DFT results

When a neutral Na interstitial in CsNaHgS2 (C2/m) (30-atom cell, from the pure elements) is calculated with HSE06 hybrid DFT (remark: doubtful: it includes the strain energy of another functional's geometry), the defect formation energy is 1.11 eV. We ran GGA-PBEsol on a neutral missing hafnium atom (site 1 of 2) in Hf3TaFe4 (No. 123) (32-atom supercell, referenced to the pure elements) and found that its defect formation energy is 3.82 eV. We ran PBEsol+SOC on Sn substituting for Sb in Sr4PSbI2 (P2/m) (1 in 4) and found that its net spin moment of the cell is 0.928 μB, its largest spin moment on one atom is 0.227 μB and its largest orbital moment on one atom, in size is 0.009 μB. When Co3IrAl2Ga2 (No. 47) is calculated with GGA-PBEsol, the volume is 12.0 Å³/atom. When Nb2Fe3Co (No. 166) is calculated with GGA-PBEsol, the lattice constant a is 4.684 Å and the lattice constant c is 11.76 Å. We ran MACE-MPA-0 (machine-learned potential) on MnFeAl2 (No. 119) and found that its energy of formation is -0.24 eV/atom. When Ge substituting for O in 2H-BaNiO3 (P63/mmc) (1 in 18) is calculated with vdW-DF2, the net spin moment of the cell is 2 μB and the largest spin moment on one atom is 0.639 μB. We ran r2SCAN meta-GGA on the (111) surface of Ti6Ga2C (No. 225) (14.0 Å thick film) (remark: doubtful) and found that its spin polarisation near the Fermi level is -25.48 %. We ran HSE06 hybrid DFT on the (11-20) surface of Ge6SiC (R3m) (7.6 Å film) and found that its computed smallest direct gap is 0.699 eV. We ran GGA-PBEsol on the (11-20) surface of Co2Pt2Ni3 (No. 160) (3.9 Å thick film) and found that its work function is 4.91 eV. We ran GGA-PBEsol on a (100) thin film of Ca4GeS5 (~9 Å thick, indexed on the ordered crystal's axes, outermost Ca replaced by Zn) and found that its computed band gap is 2.11 eV. We ran PET-OMat-S (machine-learned potential) on neutral scandium on the copper site in Sc2Rh4Cu2B (No. 139) (36-atom supercell, referenced to the pure elements) and found that its defect formation energy is -0.21 eV. We ran DFT-LDA on tin incorporated on the tellurium sublattice (site 1 of 3) in monoclinic TaTe2 (No. 12) (8.33% Sn-doped) and found that its density of states within about 0.4 eV of the Fermi level is 0.527 states/eV per atom. When magnesium incorporated on the tantalum sublattice (site 1 of 2) in 6R-TaSe2 (No. 160) (1 of 8 replaced) is calculated with r²SCAN+D3(BJ), the substitution energy is 0.15 eV. When the (110) surface of Ta2Ni3 (No. 129) (4.4 Å thick film) is calculated with HSE06 hybrid DFT, the work function is 4.52 eV. We ran r2SCAN meta-GGA on neutral carbon on the nitrogen site (site 2 of 3) in Ti4V2C3N3 (No. 156) (supercell of 48 atoms) (remark: doubtful: the cells may differ in a second way, such as a distortion that only some of them made, so their differences needn't come from the stated change) and found that its density of states within about 0.4 eV of the Fermi level is 0.413 states/eV per atom.